DFT results

Task: estimate the HSE06 result for AgF (space group P63/mmc).
Answer: theoretical direct band gap 2.07 eV
As measured, AgF (Fm-3m) has a smallest direct gap of 4.63 eV (single crystal, direct transition at zone centre).

Q: What does HSE06 give for CsRbInGaO₄ (space group I4̄)?
A: The theoretical direct band gap is 3.98 eV, the theoretical energy gap including spin-orbit interaction is 3.90 eV, the density ρ is 5.14 g/cm³ and the formation energy ΔE_cp relative to the most competing phases is 18 meV/atom.

Task: estimate the HSE06 result for Mg₂HfSn₂Se₈ (space group P4₃).
Answer: theoretical direct band gap 1.54 eV

Task: estimate the HSE06 result for TiWFe₄Al₂ (space group I4₁/amd).
Answer: theoretical direct band gap 1.25 eV and theoretical energy gap including spin-orbit interaction 1.17 eV

Q: What does HSE06 give for Eu₂Te₄O₁₁ (space group C2/c)?
A: The theoretical direct band gap is 2.61 eV.

Q: What does HSE06 give for RbKPdTeO5 (space group Pmmn)?
A: The theoretical direct band gap is 3.52 eV.

Task: estimate the HSE06 result for SrVTeO6 (space group P312).
Answer: theoretical direct band gap 3.06 eV

Q: What does HSE06 give for AgGaOS (space group P21/c)?
A: The theoretical direct band gap is 2.07 eV and the theoretical energy gap including spin-orbit interaction is 1.92 eV.